Calculated properties

Q: What does LAK on r2SCAN geometries give for an O atom (bonded to 3 Ga and 1 Zn at 1.84 to 2.14 Å) in amorphous GaZnO_x (Ga/Zn = 5/1) (defect-free, melt-quenched sample 7) (remark: such values missed their lab check; a learned potential made the glass)?
A: The ¹⁷O quadrupole coupling constant (C_Q) is 2.86 MHz.

Q: What does DFT (r2SCAN) give for a missing oxygen atom near the interface of o-HfO$_{2}$(100) on a-SiO$_{2}$ (0.4 Å on the HfO$_{2}$ (orthorhombic) side of interface 2, site bonded to 2 hafnium atoms) (remark: one site in one model; shallow levels aren't counted)?
A: The thermodynamically stable charge state at E$_{F}$ = E$_{VBM}$ of orthorhombic HfO$_{2}$ is 2 e and the stable charge state with the Fermi level at the CBM of orthorhombic HfO$_{2}$ is -2 e.

Q: What does r2SCAN-D4/SMD//B3LYP-D4 with no outer waters give for the aqueous conversion of [Pt(C2H7NO)2]²⁺ (square planar, singlet, ligand bound by 2 alcohol OH and 2 amine N, protonated at coordinated alcohol O ×2) to [Pt(C2H7NO)2(H2O)2]²⁺ (square planar, singlet, ligand bound by 2 amine N, protonated at alcohol O ×2) (balanced by liquid water; ligand, in any protonation state: ethanolamine) (remark: not checked against measurements)?
A: The change in standard Gibbs free energy at 25 °C is 14.8 kJ mol⁻¹.

Q: What does PBEsol on HSE06 geometries give for the ($\mathrm{V_{B}}$ + $\mathrm{C_{B}}$) complex in c-BN (charge -1, spin 1/2, about Cs symmetry, nucleus: B with 4 N at 1.51 to 1.59 Å, 1.51 Å from the atom with the most spin)?
A: The a$_{iso}$(¹¹B) is -11.5 MHz, the ¹¹B anisotropic hyperfine constant b (A∥ = a + 2b) is 1.88 MHz, the boron-11 quadrupole coupling constant (QCC) is 0.52 MHz and the site spin magnetisation (Voronoi-cell integration) is -0.002 electrons.

Task: estimate the binary-encounter-Bethe (BEB) theory on Hartree-Fock orbitals with an ωB97M-V threshold result for gaseous SeH(NEtMe) (name: (ethylmethylamido)hydridoselenium) (remark: this method missed its lab check).
Answer: total electron-impact ionization cross section at the peak 14.6 Å²

Q: What does r2SCAN+rVV10//rev-vdW-DF2 give for the reaction CH$_{3}$CNCH$_{2}$* → CH$_{3}$C* + CH$_{2}$N* on Al/Cu-terminated θ-CuAl$_{2}$(101) (remark: not checked against measurements)?
A: The reaction energy for separately adsorbed reactants and products is 0.34 eV.

Q: What does B3LYP-D4/C-PCM with no outer waters give for [Bi(C$_{2}$H$_{8}$N$_{2}$)(OH)(H$_{2}$O)$_{4}$]²⁺(aq) (distorted pentagonal bipyramidal, singlet, ligand bound by 2 amine N; ligand, in any protonation state: ethylenediamine)?
A: The shortest bond length from Bi to the ligand's amine N is 2.408 Å, the longest Bi–N_am bond length is 2.433 Å, the r(Bi-OH) is 2.153 Å, the shortest Bi–O(water) distance is 2.645 Å and the maximum Bi–O(water) bond length is 2.870 Å.

Q: What does DD-PBE0 on HSE06 geometries give for Hf on Si's site next to interstitial Cu in alpha-quartz SiO2 (P3221) (charge 0, spin 1/2, about C1 symmetry, nucleus: Cu with 2 O at 2.14 to 2.17 Å and 1 Hf at 2.61 Å, part of the defect and with the most spin) (remark: this charge is never the stable one)?
A: The site spin magnetisation (Voronoi-cell integration) is 0.446 electrons.

Q: What does rev-vdW-DF2 give for CH$_{3}$CH$_{2}$C on Al-terminated Ni$_{2}$Al$_{3}$(10-11)?
A: The shortest C–Al bond length between adsorbate and surface is 2.06 Å, the d$_{max}$(C-C) within the adsorbate is 1.56 Å and the maximum C-H bond length within the adsorbate is 1.11 Å.

Q: What does LAK on r2SCAN geometries give for an O atom (neighbours Zn at 2.03 Å (which has 4 O), In at 2.06 Å (3 O), In at 2.08 Å (5 O); 5.52 Å from the defect) at an O vacancy holding one H (charge 0; as H on metal; the missing O was bonded to 1 In, 1 Ga and 1 Zn; nearest metals In at 2.1 Å, Zn at 2.1 Å, Ga at 3.0 Å, Ga at 3.5 Å and Zn at 3.7 Å) in low-density amorphous InGaZnO$_{4}$ (4.75 g/cm³) (remark: a learned potential made the glass; this form is never the stable one in HSE06)?
A: The l = 0 component of the spin population in the atom's PAW augmentation sphere is 0.008 electrons and the α minus β p-electron population in the atom's PAW sphere is 0.113 electrons.

Q: What does DFT (r2SCAN) give for interstitial Cu diffusion in zincblende CdTe (path: the lowest for long-range travel, charge +1) (remark: a rival form or path lies close; not checked against measurements)?
A: The migration barrier at a hydrostatic volumetric strain of -1.5% is 0.426 eV, the migration barrier at a hydrostatic volumetric strain of +1.5% is 0.445 eV, the diffusion barrier with -2% equibiaxial strain applied in the (001) plane (most favourable orientation) is 0.414 eV, the diffusion barrier with +2% equibiaxial strain applied in the (001) plane (most favourable orientation) is 0.428 eV, the activation energy for migration in the most favorable orientation, uniaxially stressed along [110] to -1% strain is 0.432 eV and the activation energy for migration in the most favorable orientation, uniaxially stressed along [110] to +1% strain is 0.432 eV.

Task: estimate the HSE06 on r2SCAN geometries result for an O atom (bonded to 2 Ga and 1 Zn; 2.86 Å from the defect) at an O vacancy holding two H (charge 0; as two H on metals; the missing O was bonded to 1 Ga and 3 Zn; nearest metals Ga at 1.6 Å, Zn at 2.1 Å, Zn at 2.2 Å, Zn at 2.7 Å and Zn at 3.4 Å) in amorphous In-Ga-Zn oxide (In:Ga:Zn = 1:3:6) (remark: such values missed their lab check; a learned potential made the glass).
Answer: ¹⁷O quadrupole coupling constant (C_Q) 4.43 MHz

Task: estimate the rev-vdW-DF2 result for the surface reaction SiH$_{4}$* → SiH$_{3}$* + H* on NiSi (111), Ni/Si-terminated, carrying 1.9 EtCp per nm² beforehand (A = 1.54 nm²) (remark: the saddle has no imaginary mode on a rigid slab).
Answer: TS Si···H distance (bond cleavage) 1.60 Å, transition-state net Bader charge of the adsorbate -0.02 e and E$_{ZPE}$(TS) − E$_{ZPE}$(IS) -0.01 eV

Q: What does r2SCAN-D4//ωB97X-D3(BJ) give for an oxidative-addition intermediate in the homogeneous gas reaction between CoCl$_{2}$ and N$_{2}$H$_{4}$ that produces Co(NH$_{2}$)$_{2}$Cl$_{2}$ (quartet, with both the old and the new bonds) (remark: not checked against measurements)?
A: The relative enthalpy at 298 K (vs. separated reactants) is -119.4 kJ mol⁻¹.

Q: What does hybrid DFT (HSE06) give for a Si atom (bonded to 1 H at 1.49 Å, 2 Si at 2.35 to 2.36 Å and 1 Ge at 2.40 Å; bonded to the added H; 1.5 Å into the Si0.75Ge0.25 from the Si0.75Ge0.25/SiO2 interface at the channel's upper face) at a Si vacancy with added H (charge 0; spin moment 1 μB; 2.7 Å into the Si0.75Ge0.25 from the Si0.75Ge0.25/SiO2 interface at the channel's upper face) in a stack of Si$_{0.75}$Ge$_{0.25}$(001) channel strained to Si with HfO$_{2}$/SiO$_{2}$ as gate dielectric (remark: one small model of the interface; the alloy is an ordered stand-in)?
A: The Si IAO charge (ground state) is -0.06 e.

Q: What does ωB97M-V/SMD//B3LYP-D4 give for the second transition state in the aqueous cleavage of the Ge-H bond of GeH2(SiH3)-H (a cluster model of SiGe) by NH2O⁻ (3 further explicit waters, etchant at 1 mol/L, associative path; at this point: Ge-H breaks and H transfer)?
A: The Wiberg bond index of the Ge–H bond to the leaving group is 0.18, the intrinsic atomic orbital partial charge on the central germanium atom is 0.56 e and the intrinsic atomic orbital (IAO) charge of the departing hydrogen is -0.29 e.

Task: estimate the DFT (r2SCAN) result for an In atom (bonded to 5 O; 3.28 Å from the defect) at an O vacancy (charge 0; the missing O was bonded to 1 In, 1 Ga and 1 Zn; nearest metals In at 1.8 Å, Ga at 2.0 Å, Zn at 2.2 Å, In at 3.3 Å and In at 3.5 Å) in amorphous InGaZnO_x (In/Ga/Zn molar ratio 2/3/1) (remark: such values missed their lab check, which had only other elements; a learned potential made the glass; includes a lasting rearrangement of the glass; the sign means little, as η is near 1).
Answer: ¹¹⁵In quadrupole coupling C_Q (eQV_zz/h) -127 MHz and asymmetry parameter η of the electric field gradient tensor 0.93

Task: estimate the HISS result for an O vacancy with added NH near the interface of Al2O3 on GaN(0001) (0.8 Å from the Ga-face GaN (0001) interface (interface 1) into the amorphous Al$_{2}$O$_{3}$) (remark: one site in one model; shallow levels aren't counted).
Answer: stable charge state at the VBM of GaN 1 e and stable charge state at the CBM of GaN 0.00 e

Q: What does ωB97M-V//ωB97X-D3(BJ) give for the homogeneous gas reaction NiCl$_{2}$ + SiF$_{2}$ → Ni(SiClF$_{2}$)Cl (bond insertion) (remark: this method missed its lab check on activation energies; spin-contaminated)?
A: The H(TS) − H(separated reactants) at 298 K on the singlet (S = 0) surface is 32.3 kJ mol⁻¹.

Q: What does r2SCAN+rVV10 give for a bilayer of α-In$_{2}$Se$_{3}$-type In$_{2}$S$_{3}$ (fourfold side down) on α-In$_{2}$Se$_{3}$-type In$_{2}$S$_{3}$ (fourfold side up) sliding from AcBbA BcCaB to AcBbA CaAbC stacking (anion sites in capitals, lowest plane first, at a biaxial strain of +4%) (remark: not checked against measurements; a change to the β form may be easier than sliding)?
A: The potential energy barrier for sliding one layer over the other is 28.97 meV per unit cell and the activation energy per unit area for layer sliding is 2.068 meV/Å².

Q: What does HISS + one-dimensional multiphonon theory with HSE06 coupling give for the ($\mathrm{H_{i}}$ + $\mathrm{Al_{Zr}}$) complex in HfZrO$_{4}$ (Pc, no. 7) (spin magnetic moments of 0 and 1 μB in charge states 0 and -1, respectively) (remark: one charge is never the lowest (negative U); such values missed their lab check badly, and real capture can be far faster)?
A: The direct nonradiative multiphonon electron capture cross section at T = 300 K, initial charge state 0 is 1.3e-15 cm².

Task: estimate the r2SCAN+rVV10 result for the reaction Si-O + H2S → Si-SH + H-O of one molecule with one Si-O bond in SiOCN glass (H atomic fraction 11%, model stoichiometry Si$_{40}$O$_{40}$N$_{18}$C$_{10}$H$_{14}$) (at the saddle point for breaking one 1.63 Å bond between the attacked Si (bonded to 4 O) and the leaving O (bonded to 2 Si, bond angle 144°), selected for its low transition state) (remark: the glass is a bond-switching model).
Answer: magnitude of the imaginary frequency with all other glass atoms fixed 536 cm-1, distance between the attacked Si and the leaving O 1.82 Å, separation between the Si under attack and the incoming molecule's S 2.54 Å, r(S_mol···H_transferred) 1.74 Å and leaving O–transferred H separation 1.15 Å

Task: estimate the transition-state theory with Eckart tunneling on ωB97M-V//ωB97X-D3(BJ) (ωB97X-V for some structures) result for the gas-phase silylation Ni(dmap)2 + SiH2Cl2 → Ni(SiHCl2)(dmap) + Hdmap (Hdmap: 1-dimethylamino-2-propanol, dmap: 1-dimethylamino-2-propoxide) (remark: not checked against measurements; needs a change of spin, so may be far slower; another path, which needs no crossing of spins, may set the rate).
Answer: decadic logarithm of the limiting high-pressure reaction probability per collision for the S = 1 pathway at 100 °C -13.5, decadic logarithm of the limiting high-pressure reaction probability per collision for the S = 1 pathway at 200 °C -11.0, decadic logarithm of the limiting high-pressure reaction probability per collision for the S = 1 pathway at 300 °C -10.0 and decadic logarithm of the limiting high-pressure reaction probability per collision for the S = 1 pathway at 400 °C -9.3

Q: What does PBE0-D3(BJ)/SMD//B3LYP-D4 give for aqueous etching of the Si-Si bond of an edge SiH$_{2}$-Si on a ten-atom silicon cage capped with H (a cluster model of a (100) silicon face) by neutral HF with H$_{3}$O⁺ (1 M pre-complexed etchant, +3 explicit H2O, associative route, alternative to the lowest route found) (remark: this method missed its lab check)?
A: The maximum Gibbs energy rise from the reactants or any minimum to a later transition state at 25 °C is 138.4 kJ mol⁻¹.

Task: estimate the HSE06 on r2SCAN geometries result for a single Y impurity in OSG (SiCOH) with a CH3/Si ratio of 1 (Fermi level at the middle of the band gap) (remark: not checked against measurements; the glass is a bond-switching model; a higher charge may be more stable).
Answer: stable charge state q 1 e

Task: estimate the hybrid DFT (HSE06) result for Zn-site K in wurtzite zinc monoxide (P6₃mc) (charge 0, spin 1/2, about Cs symmetry, nucleus: Zn with 4 O at 1.93 to 2.04 Å, 2.04 Å from the atom with the most spin, mean of 2 alike).
Answer: C$_{Q}$(⁶⁷Zn) 26.2 MHz, η$_{Q}$ 0.15, site spin magnetisation (Voronoi-cell integration) 0.001 electrons, local s-channel spin population (PAW-sphere projection) -0.004 electrons, net p-electron spin within the atom's projector augmented-wave sphere -0.007 electrons and N$_{d}$↑ − N$_{d}$↓ in the atom's PAW sphere 0.011 electrons

Q: What does LAK on r2SCAN geometries give for an In atom (bonded to 5 O; 2.85 Å from the defect) at an O vacancy with one H 2.6 Å away (charge -1; as H on metal; the missing O was bonded to 3 In; the metals nearest to the vacant site are In at 1.6 Å, In at 2.2 Å, In at 2.5 Å, In at 2.8 Å and Ga at 3.0 Å) in amorphous InGaO_x (In/Ga = 3/1) (remark: such values missed their lab check, which had only other elements; a learned potential made the glass; it may ionize in a larger cell; metals trap two of the electrons, and in HSE06 such forms are almost never as stable as charge +1; the sign means little, as η is near 1)?
A: The ¹¹⁵In quadrupole coupling C_Q (eQV_zz/h) is -184 MHz.

Q: What does LAK on r2SCAN geometries give for an O atom (bonded to 2 Ga and 1 Zn; to 2 Ga without the defect; 3.82 Å from the defect) at an O vacancy holding one H (charge -1; as H on metal; the missing O was bonded to 2 Ga and 1 Zn; nearest metals Ga at 1.8 Å, Ga at 1.8 Å, Zn at 2.4 Å, Zn at 3.0 Å and Zn at 3.3 Å) in amorphous GaZnO_x (Ga/Zn = 1/1) (remark: such values missed their lab check; a learned potential made the glass; metals trap two of the electrons)?
A: The ¹⁷O quadrupole coupling constant (C_Q) is 4.92 MHz.

Task: estimate the ωB97X-D3(BJ) result for the reactant complex of the gas-phase ligand exchange VOCl3 + Al(N(CH3)2)3 → VO(N(CH3)2)Cl2 + Al(N(CH3)2)2Cl (singlet).
Answer: S − ΣS(free reactants) at 298 K, 1 bar -196.8 J/(mol K), r(O–Al) for the extra bond linking the two reactants 1.97 Å, MBO(O–Al) for the additional bond between reactants 1 and 2 0.48 and Hirshfeld charge of the first reactant fragment -0.08 e

Q: What does LAK on r2SCAN geometries give for an O atom (bonded to 4 In; 3.35 Å from the defect) at an O vacancy holding one H (charge +1; as H on metal; the missing O was bonded to 3 In and 1 Ga; nearest metals Ga at 1.9 Å, In at 2.3 Å, In at 2.5 Å, In at 2.8 Å and In at 3.5 Å) in amorphous InGaZnO_x (In/Ga/Zn molar ratio 10/1/1) (remark: such values missed their lab check; a learned potential made the glass; the sign means little, as η is near 1)?
A: The ¹⁷O quadrupole coupling constant (C_Q) is -2.37 MHz.

Q: What does PBE0-D3(BJ) on r2SCAN+rVV10 geometries give for one H2 molecule in silicon-rich hydrogenated amorphous silicon nitride (SiN:H) with 13% H (modelled as Si52N56H16) (at one cell's lowest site, centred 2.48 Å from the nearest atom of the undisturbed glass, closest contact H to H 2.20 Å) (remark: not checked against measurements; the glass is a bond-switching model)?
A: The gas insertion energy E$_{ins}$ (w.r.t. the free gas, negative for binding) is -0.17 eV.

Task: estimate the binary-encounter-Bethe (BEB) theory on G0W0 levels//ωB97X-D3(BJ) result for gaseous Si(vinyl)F2 (name: difluoro(vinyl)silicon) (remark: not checked against measurements).
Answer: Maxwellian electron-impact ionization rate coefficient at T$_{e}$ = 2 eV 1.9e-16 m³/s, Maxwellian electron-impact ionization rate coefficient at T$_{e}$ = 3 eV 1.5e-15 m³/s, Maxwellian electron-impact ionization rate coefficient at T$_{e}$ = 5 eV 1e-14 m³/s and Maxwellian electron-impact ionization rate coefficient at T$_{e}$ = 10 eV 5.9e-14 m³/s